Simulation summary

| formula | symmetry | functional | remark | calculated band gap [eV] |
|---|---|---|---|---|
| monoclinic Zr5Se8 | Cm, No. 8 | HSE06 hybrid DFT | - | 0.0 |
| Er2O2(CN2) | P-3m1 | HSE06 hybrid DFT | 4f levels left out | 5.2 |